DFT results

Formula  Space group  System  Functional  Result
BaP4Te2  Pnma  (001) slab, Te termination above P, P, BaTe and 2 P  r2SCAN+rVV10  isotropic part of the surface stress tensor (positive for tension) 0.0 N/m
indium vanadate-V  -  (001) slab, O termination above O and InV, from the bulk band edges  DFT-r2SCAN  E_vac − E_VBM 7.0 eV
Ru5Si3  Pbam  (010) surface, ending in Ru over Si and, on the other side, ending in RuSi over Ru  DFT-r2SCAN  mean surface energy γ 2.37 J/m2; isotropic part of the mean tensile surface stress 2.6 N/m
calcium iridium phosphide CaIr2P2  P3221  V_{P} defect, at the allowed chemical potentials that minimize its formation energy  r2SCAN with HSE06 band edges  defect formation energy of the -3 charge state for E_F at the valence band edge 2.88 eV